First-principles data

Calculations on the HF + Si2O2 ring reaction (H-terminated ring, (HO)2Si site) with CCSD(T) (PySCF, basis: def2-TZVPD, threshold: 0.0001) yield a ΔE_rxn of -1.665 eV.

Calculations on the HF + (H3C)3Si-OCH3 reaction with CCSD(T) at the basis limit yield a ΔE_rxn of -0.422 eV.

Calculations on the HF + Si3O3 ring reaction (H-terminated ring, H2Si site) with ωB97M-V (PySCF, basis: jun-cc-pV(Q+d)Z) yield a ΔE_rxn of -0.581 eV.